Computed values

| Crystal | Symmetry | System | Functional | Result |
|---|---|---|---|---|
| MnP-type palladium monosilicide | Pnma | germanium-for-silicon substitution (Ge_Si), 1 in every 16 substituted | HSE12s | density of states N(E) averaged over approximately EF ± 0.4 eV 0.225 states/eV per atom |
| SrNbIr₂Al | I4̄m2 | zirconium-for-niobium substitution (Zr_Nb), 1 in every 5 substituted | LDA | density of states N(E) averaged over approximately EF ± 0.4 eV 0.755 states/eV per atom |
| V₂TiMoO₈ | Immm | - | r²SCAN | density of states N(E) averaged over approximately EF ± 0.4 eV 0.382 states/eV per atom; spin polarization P close to the Fermi level 97.51 %; largest single-site spin moment (m_max) 1.234 μB |
| LaRh2Zn3 | P6/mmm | neutral Rh vacancy, 36-atom cell | HSEsol | density of states N(E) averaged over approximately EF ± 0.4 eV 0.404 states/eV per atom |